Calculated properties

Calculations on a surface Si atom (bonded to 4 N; 0.6 Å below the adsorbate-free surface's top heavy atom) beside intact adsorbed aniline on pristine β-Si3N4(10-10) (coverage 0.76 per nm²) with r2SCAN on r2SCAN+rVV10 geometries (remark: at best metastable, as a reacted form is lower; a bond of the surface opens) yield a Bader charge on Si in the ground state of 2.99 e and a Bader charge of Si with the core hole (hole charge included) of 2.77 e.
With r²SCAN, we obtain for a Be substitutional on Si adjacent to an O interstitial defect (Be(Si)–O(i)) in 4H-SiC [P63mc, no. 186] (4H polytype, charge 0, on the Si site with 4 C at 1.89 to 1.90 Å) an avg. Bader charge (2 Si sites, 3.2 Å from defect center) of 2.75 e, a Bader charge of one Si atom 3.3 Å from the defect center of 2.75 e and a Bader charge of one C atom 3.5 Å from the defect center of -2.73 e.
With r2SCAN on r2SCAN+rVV10 geometries, we obtain for a Si atom (in Cl5Si2; bonded to 2 Cl and Si, and to O of the surface) of the adsorbed product of the step O-H* + Si2Cl6 → O-Si(SiCl3)Cl2* + HCl (SiCl3 = trichlorosilyl) on amorphous Al2O3 surface with OH at an areal density of 7.2 nm⁻² (coverage 0.90 per nm²) (remark: one small patch, and a learned potential made the glass; the surface is metastable, as it has a lower form; the product may have lower forms) a Bader charge on Si in the ground state of 2.50 e, a Bader charge of Si with the core hole (hole charge included) of 1.72 e and an adsorbate's uptake of Bader electrons in response to core ionisation (overstates the charge transfer) of 0.26.
Calculations on an added Si atom (bonded to 4 O at 1.70 to 1.94 Å; 2.8 Å into the monoclinic HfO2(010) from the electrode's outer plane) at Si on Hf's site (2.8 Å into the monoclinic HfO2(010) from the electrode's outer plane) in a stack of W(110)/monoclinic HfO2(010)/W(110) stack with r²SCAN (remark: one small model of the interface; includes a wider rearrangement of the stack; atoms move off their sites) yield a Bader charge on Si in the ground state of 2.24 e and an electron gain on the core-hole atom in bands within about 1 eV of the Fermi level of 0.02.
Calculations on a Si atom (in Cl3Si; bonded to 3 Cl, and to Si of the surface) of the adsorbed product of the step Si-H* + SiCl4 → Si-SiCl3* + HCl on Si0.5Ge0.5(100)-(2×1), with one H on each dimer atom (coverage 0.82 per nm²) with r2SCAN on r2SCAN+rVV10 geometries (remark: one random arrangement of the alloy; the product may have lower forms) yield a Bader charge on Si in the ground state of 1.82 e, a Bader charge of Si with the core hole (hole charge included) of 1.30 e and an adsorbate's uptake of Bader electrons in response to core ionisation (overstates the charge transfer) of 0.54.